First-principles data

Crystal, Case, Functional, Remark, "Core-level Ti 2p3/2 binding energy (from the Fermi level, calibrated to one measured line) [eV]"
bare C54-TiSi2(001), "surface Ti atom (bonded to H and 8 Si, and to C and Zn of the adsorbate; 0.1 Å above the adsorbate-free surface's top heavy atom; one of 2 alike) beside intact adsorbed ZnEt2, coverage 0.64 per nm²", RPBE ΔSCF on r²SCAN+rVV10 geometries, "its lab check passed, but had no case like this; the thin slab distorts; the surface is metastable, as it has a lower form; its calibration, in a metal, may not carry over", 454.06
clean TiN(100) surface, "surface Ti atom (bonded to 5 N, and to F of the adsorbate; 0.1 Å above the adsorbate-free surface's top heavy atom; one of 3 alike) beside reacted NF3 (split into N (on N and Ti) and 3 × F (on Ti)), adsorbate coverage of 0.86 per nm²", r²SCAN ΔSCF on r²SCAN+rVV10 geometries, "its lab check passed, but had no case like this; its calibration, in a metal, may not carry over; other products may be lower", 455.69